First-principles data

BEEF-vdW on rev-vdW-DF2 geometries gives an ordered monolayer of the thiol C7H8S (R-SH → RS* + H*, R = benzyl, H* on a surface anion) on clean α-Al2O3(0001) surface (remark: this kind of calculation missed its lab check) an optimal packing density among 2.56, 3.41 and 5.11 (lowest energy per molecule) of 2.56 molecules/nm².
optB88-vdW on rev-vdW-DF2 geometries gives an ordered monolayer of the amine C4H11N (R-NH2 → RNH2*, R = butyl) on bare tetragonal SrTiO3(001), SrO-ended (remark: this kind of calculation missed its lab check) a molecular surface concentration (3.3 or 4.95, whichever has the lower energy per molecule) of 3.30 molecules/nm².
rev-vdW-DF2 predicts that an ordered monolayer of the phosphonic acid C4H11O3P (R-PO(OH)2 → RPO3H* + H*, R = butyl, H* on a surface anion) on pristine (110) surface of rutile GeO2 (remark: this kind of calculation missed its lab check; sensitive to the slab's thickness; at one density or more, not every molecule is bonded to the surface; at one density or more, protons moved, so the layer isn't quite the equation's product; at one density or more, a proton has passed between the heads, so the equation gives their average form) has an optimal packing density among 2.8, 3.74 and 4.2 (lowest energy per molecule) of 2.80 molecules/nm².
r²SCAN+rVV10 on rev-vdW-DF2 geometries predicts that an ordered monolayer of the phosphonic acid C12H11O3P (R-PO(OH)2 → RPO3H* + H*, R = biphenyl-4-yl, H* on a surface anion) on bare GaN(10-10) surface (remark: this kind of calculation missed its lab check; at one density or more, protons moved, so the layer isn't quite the equation's product) has an optimal packing density among 2.43, 3.04 and 4.06 (lowest energy per molecule) of 3.04 molecules/nm².
optB88-vdW on rev-vdW-DF2 geometries predicts that an ordered monolayer of the alcohol C8H18O (R-OH → RO* + ½ H2, R = octyl) on clean Au(111) single-crystal surface (remark: this kind of calculation missed its lab check; without the herringbone reconstruction) has an optimal packing density among 3.92, 4.58 and 5.49 (lowest energy per molecule) of 4.58 molecules/nm².
r²SCAN+rVV10 on rev-vdW-DF2 geometries predicts that an ordered monolayer of the sulfonic acid C18H38O3S (R-SO3H → RSO3* + ½ H2, R = octadecyl) on bare TiN(100) surface (remark: this kind of calculation missed its lab check) has an optimal packing density among 3.2, 3.74 and 4.48 (lowest energy per molecule) of 4.48 molecules/nm².
r²SCAN+rVV10 on rev-vdW-DF2 geometries predicts that an ordered monolayer of the carboxylic acid C13H10O2 (R-COOH → RCOO* + ½ H2, R = biphenyl-4-yl) on clean Ag(111) single-crystal surface (remark: this kind of calculation missed its lab check) has an optimal packing density among 3.47, 3.97 and 4.63 (lowest energy per molecule) of 4.63 molecules/nm².
BEEF-vdW on rev-vdW-DF2 geometries predicts that an ordered monolayer of the phosphonic acid C11H23O3P (R-PO(OH)2 → RPO3H* + H*, R = undec-10-enyl, H* on a surface anion) on uncoated wurtzite-phase ZnO (10-10) (remark: this kind of calculation missed its lab check; at one density or more, a proton has passed between the heads, so the equation gives their average form; at one density or more, protons moved, so the layer isn't quite the equation's product) has an optimal packing density among 2.39, 2.98 and 3.98 (lowest energy per molecule) of 2.98 molecules/nm².